DFT results

compound, symmetry, theory, mass density [g/cc], energy relative to the most stable decomposition products [meV/atom], cohesive energy (E_coh) [eV per atom], total density of states (TDOS) at EF [per eV per atom]
tetragonal La3Mn2N6, I4/mmm, DFT-r2SCAN, 6.75, 36, 5.39, 0.35